## ordered Sc0.5In0.5N(11-20) surface (space group P3m1), 5.3 Å thick layer
hybrid DFT (HSE06) results
surface energy σ: 1.60 J/m2

## B3NPAs (space group Cm), neutral antisite N on the As sublattice, supercell of 24 atoms
DFT (r2SCAN) results
average outward displacement of the defect's nearest neighbors: -0.167 angstrom
maximum host-atom displacement: 0.363 angstrom

## Al2Te3(010) surface (space group Cc), 6.3 Å thick layer
MGGAC results
calculated smallest direct gap: 1.801 eV
experimental value: bulk Al2Te3 (wurtzite, P63mc): optical gap = 2.2 eV (300 K)

## In(001) surface (space group P4132), 8.1 Å thick layer
hybrid DFT (HSE06) results
remark: doubtful
DOS near EF (about ±0.2 eV): 0.370 states/eV per atom

## KFeMo2O8 (space group P-3), neutral Mo vacancy, 36-atom cell
DD-RSH-CAM results
calculated largest energy gap near the Fermi level: 5.093 eV
calculated HOMO-LUMO gap: 5.093 eV
net spin magnetisation per cell: 15 μB
maximum site-projected spin moment: 4.417 μB

## Pt4S4Se3Te (space group Pm), neutral antisite S on the Pt sublattice (site 2 of 4), supercell of 24 atoms
r²SCAN+D3(BJ) results
DOS near EF (about ±0.4 eV): 0.178 states/eV per atom

## BiZrHf (space group Pnma), Pb substituting for Bi, on 1 of 8 sublattice sites
DFT (PBEsol) results
energy of substitution: 0.45 eV

## Ru3Rh2CoAl6 (space group Immm)
hybrid DFT (HSE06) results
remark: doubtful: it includes the strain energy of another functional's geometry
formation energy per atom: -1.01 eV/atom

## BiCuSr(11-20) surface (space group P-6m2), 4.5 Å thick layer
DFT (r2SCAN) results
CBM depth below vacuum: 2.79 eV

## cubic MgO2, As substituting for Mg, on 1 of 16 sublattice sites
rev-vdW-DF2 results
net spin magnetisation per cell: 0.997 μB

## HgCdGeSe4 (space group I-4), neutral antisite Cd on the Hg sublattice, vs. pure elements, 35 atoms/cell
DFT (PBEsol) results
formation enthalpy: -0.61 eV

## TaTi3Ge2Si6 (space group C222), neutral vacant Ti site (next to 4 Ge and 6 Si), supercell of 48 atoms
HISS results
DOS near EF (about ±0.4 eV): 0.217 states/eV per atom

## NiBa2B2O6(100) surface (space group C2/m), 12.3 Å thick layer
DFT (r2SCAN) results
CBM depth below vacuum: 2.00 eV

## AlZnPdRh(110) surface (space group P4mm), 8.5 Å thick layer
BLYP results
work function φ: 4.26 eV

## BiBaSe3 (space group P-1), neutral Ba self-interstitial, vs. pure elements, 30 atoms/cell
hybrid DFT (HSE06) results
remark: doubtful: it includes the strain energy of another functional's geometry
formation enthalpy: -1.01 eV

## Rh3MnSc2(10-10) surface (space group P-3m1), 11.5 Å thick layer
DFT (PBEsol) results
work function φ: 3.62 eV